First-principles data

Formula & Symmetry & Case & Functional & Remark & Result \\
\hline
amorphous gallium zinc oxide with an atomic Ga:Zn ratio of 5:1 & - & Ga atom (bonded to 4 O; 3.79 Å from the defect) at an O vacancy holding one H (charge +1; as H on metal; the missing O was bonded to 3 Ga; nearest metals Ga at 1.6 Å, Ga at 2.0 Å, Ga at 3.0 Å, Ga at 3.1 Å and Zn at 3.3 Å) & LAK on r2SCAN geometries & such values missed their lab check; a learned potential made the glass; includes a lasting rearrangement of the glass & quadrupole coupling C_Q of ⁷¹Ga 22.7 MHz \\
amorphous indium gallium oxide with an atomic In:Ga ratio of 2:1 & - & O atom (bonded to 3 In; 3.92 Å from the defect) at an O vacancy holding one H (charge +1; as H on metal; the missing O was bonded to 2 In and 1 Ga; nearest metals Ga at 1.9 Å, In at 2.3 Å, In at 2.6 Å, In at 3.2 Å and In at 3.4 Å) & HSE06 on r2SCAN geometries & such values missed their lab check; a learned potential made the glass & quadrupole coupling C_Q of ¹⁷O 6.07 MHz \\
hydroxylated monoclinic HfO2(-111), with 2.3 terminal OH, 2.3 bridging OH and 2.3 H2O per nm² & - & C atom (in C5HF6O2; bonded to O and 2 C; one of 2 alike) of reacted hexafluoroacetylacetone (enol) (split into C5HF6O2 (on Hf) and H (on O)), coverage 0.76 per nm² & r2SCAN on r2SCAN+rVV10 geometries & other products may be lower; less sure, as electrons probably drifted into a level that the hole pulls down & Bader charge of C (with the core hole, counting its charge) -0.21 e; adsorbate's gain of Bader electrons with the core hole (which overstates the charge transfer) 0.21 \\
amorphous indium zinc oxide with an atomic In:Zn ratio of 5:1 & - & O atom (bonded to 4 In; 3.45 Å from the defect) at an O vacancy (charge +2; the missing O was bonded to 3 In; nearest metals In at 1.9 Å, In at 2.0 Å, In at 2.2 Å, In at 3.7 Å and In at 3.9 Å) & r²SCAN & not checked against measurements; a learned potential made the glass; without the cell's charged background, about 0.2 eV higher per unit of positive charge; with the core hole its sign may differ & initial-state O 1s binding-energy shift (relative to its element's mean in the defect-free film) -0.05 eV; initial-state O 1s binding-energy shift (relative to the same atom without the defect) -0.18 eV \\
amorphous ZrSiO4 & - & one H2O molecule, at one cell's bottleneck, in a ring of 4 Zr, 2 Si and 6 O atoms, centred 2.03 Å from the nearest atom of the undisturbed glass, closest contact H to O 1.63 Å & rev-vdW-DF2 on r2SCAN+rVV10 geometries & not checked against measurements; a learned potential made the glass; for the intact gas, which may also react with the glass; a lower path may be missing & barrier to permeation (highest point of the easiest path through the glass, relative to the free gas) 0.97 eV; barrier to diffusion (highest point of the easiest path through the glass, relative to the lowest site) 2.12 eV \\
clean RuAl(110) & - & ordered monolayer of the thiol C7H8S (R-SH → RS* + ½ H2, R = benzyl), 3.99 × 10¹⁴ molecules/cm², 2 per cell & rev-vdW-DF2 & not checked against measurements; r2SCAN+rVV10's magnetism here may be an artefact & reaction energy per molecule (from the uncoated surface and the gas, negative if favourable) -2.55 eV; reaction energy per area (from the uncoated surface and the gas, negative if favourable) -10.2 eV/nm²; work function of the uncoated surface 4.95 eV \\
wurtzite GaN & P63mc & Be on Ga's site next to F on N's site, net spin 1 μB at charge 0 and 0 μB at charge -1 & r²SCAN & one charge is never the lowest (negative U); such values missed their lab check & emission width at 0 K (hole capture at charge -1) 0.44 eV \\
La on W's site in amorphous Ru46W28N26 & - & mean over sites & r²SCAN & not checked against measurements; a learned potential made the glass; only 2 sites gave a value & substitution energy (against bulk La and bulk W) -0.15 eV \\